We ran LDA on Sr2ZrPt3Sb4 (P-4m2, no. 115) and found that its formation energy from the elements is -0.78 eV per atom.
When C8H8OS2 (P-1, no. 2) is calculated with PBEsol+D3(BJ) (remark: doubtful: it includes the strain energy of another functional's geometry), the formation energy from the elements is -0.13 eV per atom.
We ran vdW-DF-C09 on SnSbF5 (P1, no. 1) (remark: doubtful: it includes the strain energy of another functional's geometry) and found that its formation energy from the elements is -2.34 eV per atom.
We ran MACE-MPA-0 (machine-learned potential) on Ni3Mn3Ga2 (Pmmm, no. 47) (remark: not the ground state; doubtful: it relaxed to a cell whose proportions differ from the given one's by over 8%) and found that its formation energy from the elements is -0.20 eV per atom.
We ran MACE-MPA-0+D3(BJ) (machine-learned potential) on AuZnInSe3 (Cm, no. 8) and found that its formation energy from the elements is -0.39 eV per atom.
When ordered Mg0.8Hg0.2O (I4/m, no. 87) is calculated with PBEsol, the formation energy from the elements is -2.21 eV per atom.
When V2Se3 (R-3) is calculated with LDA (remark: doubtful: it includes the strain energy of another functional's geometry), the formation energy from the elements is -0.73 eV per atom.
We ran HSE06 on Ta3TiC2Ge2 (P3m1, no. 156) and found that its formation energy from the elements is -0.68 eV per atom.
We ran r2SCAN on BaMgCu (P4/nmm, no. 129) and found that its formation energy from the elements is -0.02 eV per atom.
When CuZnO2 (I41/amd) is calculated with LDA (remark: doubtful: it includes the strain energy of another functional's geometry), the formation energy from the elements is -1.16 eV per atom.
When LuZrSi2 (Amm2, no. 38) is calculated with LDA (remark: doubtful: it includes the strain energy of another functional's geometry), the formation energy from the elements is -0.92 eV per atom.
When Zr2Sn3Se10 (C2/m, no. 12) is calculated with rVV10 (remark: doubtful: it includes the strain energy of another functional's geometry), the formation energy from the elements is -0.67 eV per atom.
We ran PET-OMat-S (machine-learned potential) on Ca2Cu2Cr2TeS5 (Pm, no. 6) and found that its formation energy from the elements is -0.91 eV per atom.
When Ca3HfMoO7 (I4mm) is calculated with r2SCAN, the formation energy from the elements is -3.07 eV per atom.
We ran AM05 on Mo6PtNi2 (P-3m1, no. 164) (remark: doubtful: it includes the strain energy of another functional's geometry) and found that its formation energy from the elements is 0.19 eV per atom.
When CoPd2PtSe6 (R-3) is calculated with PBEsol, the formation energy from the elements is -0.27 eV per atom.